{"formula": "clean (110) surface of molybdenum", "case": "C atom (bonded to H, C and 2 Co, and to 3 Mo of the surface) of intact adsorbed dicobalt hexacarbonyl tert-butylacetylene, θ = 0.65 nm⁻²", "xc": "r²SCAN ΔSCF on r²SCAN+rVV10 geometries", "remark": "not checked against measurements; partly dissociated, with a bond stretched by over 18%", "core-level C 1s binding-energy shift (relative to C bonded to H, C and 2 Co in gaseous CCTBA, after adding the adsorbate-free surface's work function) [eV]": -1.26, "initial-state part of the C 1s shift (relative to C bonded to H, C and 2 Co in gaseous CCTBA, after adding the adsorbate-free surface's work function) [eV]": 1.04, "final-state (screening) part of the C 1s shift (relative to C bonded to H, C and 2 Co in gaseous CCTBA, after adding the adsorbate-free surface's work function) [eV]": -2.30}
{"formula": "clean (0001) surface of ruthenium", "case": "C atom (bonded to 3 H and N; one of 8 alike) of intact adsorbed Zr(NMe2)4, θ = 0.99 nm⁻²", "xc": "r²SCAN ΔSCF on r²SCAN+rVV10 geometries", "remark": "not checked against measurements", "core-level C 1s binding-energy shift (relative to C bonded to 3 H and N in gaseous Zr(NMe2)4, a mean over 8 such atoms, after adding the adsorbate-free surface's work function) [eV]": -0.36, "initial-state part of the C 1s shift (relative to C bonded to 3 H and N in gaseous Zr(NMe2)4, a mean over 8 such atoms, after adding the adsorbate-free surface's work function) [eV]": 2.05, "final-state (screening) part of the C 1s shift (relative to C bonded to 3 H and N in gaseous Zr(NMe2)4, a mean over 8 such atoms, after adding the adsorbate-free surface's work function) [eV]": -2.41}